Simulation summary

Compound & Symmetry & Case & Functional & Remark & Result \\
\hline
Hg2MgSeTe2(100) slab & I-4m2 & 6.9 Å thick layer & PBEsol+D3(BJ) & doubtful: it includes the strain energy of another functional's geometry & E_surf 0.43 J m-2 \\
Cu2O & Pn-3m & neutral O interstitial, 24-atom cell, Cu-rich & r2SCAN & doubtful: it includes the strain energy of another functional's geometry & formation energy 1.41 eV \\
MoP4Ta2W & Amm2 & O(P) (next to 1 Mo, 4 Ta and 1 W), 1 out of 12 & r2SCAN & - & density of states N(E) averaged over approximately EF ± 0.4 eV 0.366 states/eV per atom \\
ordered Ge0.5Si2.5C & Pmm2 & - & PBE+D3 & - & density of states N(E) averaged over approximately EF ± 0.4 eV 0.088 states/eV per atom \\
In2NSb & R3m & (11-20) surface, 5.8 Å film & PBEsol & - & density of states N(E) averaged over approximately EF ± 0.2 eV 0.227 states/eV per atom \\
paratellurite (tellurium dioxide) & - & neutral Cu(i), 24-atom simulation cell & PBEsol & - & largest displacement of a host atom 0.260 Å \\
orthorhombic copper germanium selenide(010) slab & - & 5.9 Å thick layer & PET-MAD-S 1.6 (machine-learned potential) & - & E_surf 0.31 J m-2 \\
Al3As3Ga2Sb2 & P1 & neutral Al(Sb) (next to 3 Al and 1 Ga), 30-atom simulation cell & r2SCAN0 & doubtful: the step to a band edge, which was taken from another method's bands, may not hold here & theoretical HOMO-LUMO energy gap ΔEHL 0.000 eV \\